Simulation summary

r2SCAN meta-GGA predicts that neutral V<sub>Ga</sub> (5-fold site) in Sr<sub>2</sub>AgGa<sub>3</sub>Ge<sub>4</sub> (No. 115) (supercell size: 30 atoms) has an average outward displacement of the defect's nearest neighbors of -0.244 angstrom and a greatest distance moved by any host atom of 0.277 angstrom.
r2SCAN meta-GGA gives neutral V<sub>O</sub> (site 1 of 3) in ZnCrPO<sub>5</sub> (No. 2) (supercell size: 32 atoms) an average outward displacement of the defect's nearest neighbors of -0.134 angstrom and a greatest distance moved by any host atom of 0.307 angstrom.